Crystal	Space group	System	Functional	Average volume per atom [Å3/atom]
monoclinic SnSi5Ge6	C2, No. 5	+2% (010) biaxial strain	PBE	23.8